At the MACE-MPA-0 (machine-learned potential) level, Hf2InAl [I-4m2] (remark: without LO-TO splitting) shows a highest phonon wavenumber at q = 0 (without LO–TO splitting) of 193 cm-1.